DFT results

r2SCAN+rVV10 predicts that CrSnO4F2 (C2/m) has a net magnetization of 0.00 μ_B/atom.
r²SCAN gives the (101) surface plane of Ca6Sc15Th2HfO32 (Pm) an E_surf of 1.14 J m⁻².
r²SCAN gives the (20-21) surface plane of Ni3Ga2Ge (P6_3/mmc) (nonmagnetic calculation) an E_surf of 1.69 J m⁻².
a fit to the RPA's screening (on r2SCAN's bands) predicts that BaLu2Hf4S12 (C2/m) has an inverse screening length of 1.26 Å⁻¹.